Calculated properties

Within r2SCAN+rVV10, AgPoBr4 (space group Cccm) is found to have an abs. cross section per particle volume (small sphere in water, 400–700 nm) of 40 μm²/μm³ and an abs. cross section per particle volume (small sphere in water, 700–1350 nm) of 7.4 μm²/μm³.